Calculated properties

At the r²SCAN+rVV10 level, the reaction Ru(tmm)(CO)3 → C7H5O3Ru* + H* (by C-H scission; Ru(tmm)(CO)3 = tricarbonyl(trimethylenemethane)ruthenium) at a full inhibitor layer of 1,2-ethanedithiol (bound by ethanedithiol → C2H5S2* + ½ H2; 3.2 per nm²) on bare Ru(0001) surface (A = 1.57 nm² per cell) (remark: not checked against measurements) shows a ΔE<sub>TS</sub> (vs. separated reactants) of 0.72 eV, a surface reaction barrier starting from the adsorbed state of 1.20 eV, a shift of the transition-state energy by the inhibitor, inhibited less uninhibited surface, each at its best site of 4.35 eV and an adsorbed-product state energy with respect to the isolated reactants of 0.22 eV.

At the r²SCAN+rVV10 level, the reaction MoO2Cl2 → MoO2Cl* + Cl* at a full inhibitor layer of 1-octanethiol (bound by OctSH → C8H17S* + ½ H2; 5.6 per nm²) on clean TiN(100) surface (A = 1.78 nm² per cell) (remark: not checked against measurements; other bonds change too) shows an adsorbed-product state energy with respect to the isolated reactants of -1.16 eV.

According to transition-state theory on optB88-vdW//r²SCAN+rVV10, the reaction [C6H6N]* + HfCp2Me2 → Me* + [C6H6N]Hf(C5H5)2Me (HfCp2Me2 = bis(cyclopentadienyl)dimethylhafnium) at a full inhibitor layer of aniline (bound by aniline → C6H6N* + ½ H2; 5.4 per nm²) on bare Cu(111) surface (lateral cell area 1.48 nm², under 10 Pa of gas) (remark: not checked against measurements; a higher saddle may lie on the way; a surface atom is drawn up, over an unknown barrier; an inhibitor lifts off the surface, over an unknown barrier; from a constrained structure, not a true saddle; includes a rearrangement of the surface; the top may be a constrained point on the way into the layer; with estimated vibrations) has a log10 of the net turnover frequency in s⁻¹ at 150 °C, neglecting competing reactions of -13.0, a log10 of the net turnover frequency in s⁻¹ at 250 °C, neglecting competing reactions of -10.9 and a log10 of the net turnover frequency in s⁻¹ at 350 °C, neglecting competing reactions of -9.4.

According to r²SCAN+rVV10, the reaction F* + HfCl4 → Cl* + HfFCl3 at a full inhibitor layer of aniline (bound by aniline → aniline*; 3.3 per nm²), less one molecule per cell, on amorphous HfO2 with 6.7 F per nm² (1.19 nm² cell) (remark: one patch of a glass that a learned potential made; the slab has a lower form) has a shorter of the two reacting Hf-F distances at the TS of 2.27 Å, a longer active Hf-F distance in the transition state of 2.33 Å, a shorter of the two reacting Cl-Hf distances at the TS of 2.51 Å and a longer active Cl-Hf distance in the transition state of 3.01 Å.

According to r²SCAN+rVV10, the reaction Mo(CO)3(cht·H)* + H2 → MoH(CO)3(cht·H)* + H* (with that H on an atom that held the fragment) on methylated amorphous SiO2 (a model of SiOCH), with 2.8 Si-CH3 and 1.4 OH per nm², carrying the product of O-H* + Mo(cht)(CO)3 → O-Mo(CO)3(cht·H)* (A = 1.45 nm² per cell) (remark: not checked against measurements; a higher saddle may lie on the way; one patch of a glass that a learned potential made; the precursor's own reaction is doubtful; the slab may have a lower form) has a surface reaction barrier starting from the adsorbed state of 1.04 eV and a ΔE<sub>TS</sub> (vs. separated reactants) of 0.97 eV.

According to r²SCAN+rVV10, the reaction [C2H5O]* + HfCl4 → Cl* + [C2H5O]HfCl3 at a full inhibitor layer of (3-aminopropyl)triethoxysilane (bound by APTES → SiC7H18NO2* + C2H5O*; 1.3 per nm²) on bare W(110) surface (A = 1.48 nm² per cell) (remark: the reference layer relaxed to a lower form) has a Bader charge of the reacting W atom at the transition state of 0.00 e, a Bader charge of the reacting O atom at the transition state of -1.20 e, a Bader charge of the reacting Hf atom at the transition state of 2.37 e and a Bader charge of the reacting Cl atom at the transition state of -0.67 e.